Calculated properties

At the DFT (r2SCAN) level, F trapped at a vacancy of Ni in NiSi in Pnma (F next to 2 Si, including the vacancy's formation, F taken from HF with release of H2, removed Ni referred to the pure element) (remark: not checked against measurements) shows a heat of solution without zero-point correction of 3.61 eV and a dissolution energy including zero-point vibrational energy of 3.55 eV. At the PBEsol on rescaled r2SCAN geometries level, one oxygen atom captured by a single vacancy in Ta (tantalum) in Im-3m (vacancy creation plus O insertion from an O2 gas reservoir, O–Ta coordination number 5) (remark: not checked against measurements) shows a heat of solution without zero-point correction of -1.63 eV and an impurity solution energy after r2SCAN zero-point correction of -1.60 eV. According to PBE0-D3(BJ) on r2SCAN+rVV10 geometries, one HF molecule in amorphous Si4O5N2 (at one cell's lowest site, centred 2.69 Å from the nearest atom of the undisturbed glass, closest contact H to N 1.73 Å) (remark: not checked against measurements; a learned potential made the glass; for the intact gas, which may also react with the glass) has an E(host + dissolved gas) − E(host) − E(free gas) of -0.50 eV. At the PBEsol on r2SCAN geometries level, an aluminum atom occupying a nitrogen lattice site in MoN (molybdenum mononitride) in Pnma (chemical potentials bounded by the elemental phases or spontaneous vacancy formation, competing compounds not considered) (remark: not checked against measurements; the perfect host can distort, which makes this less sure) shows an E_sol(Al), Mo-rich, μ_Al = E_bulk(Al) of 4.89 eV and an E_sol(Al), N-rich, μ_Al = E_bulk(Al) of 5.96 eV.